{"compound": "(101) surface of α-cristobalite SiO2 with 4.9 Q³ silanols/nm²", "system": "band of the bend of OH bonded to Hf and Si (mixed with the bend of OH bonded to Si; motion of the slab's own bonds; the higher in wavenumber of 2 such; 2 modes per cell) at the reacting site before the step Hf-O-H* + ZrCl4 → Hf-O-ZrCl3* + HCl (earlier: HfCl4 binds at O-H and loses Cl as HCl, then H2O replaces the grafted group's Cl with OH, releasing HCl (three times)), slab model with a cell area of 1.6 nm²", "method": "r2SCAN+rVV10", "remark": "not checked against measurements", "IR intensity per cell with the field normal to the surface [km/mol]": 16}
{"compound": "P-doped 2H-WS2 (P63/mmc) with 1.56% of S sites substituted (5.7×10²⁰ cm⁻³)", "system": "bulk layered material, ordered neutral dopants, lattice constants fixed at pristine r2SCAN+rVV10 values, SOC neglected", "method": "TASK on r2SCAN+rVV10 geometries", "remark": "not checked against measurements", "ε_v − ε_F for the undoped host with a jellium background at matched hole concentration [eV]": 0.371}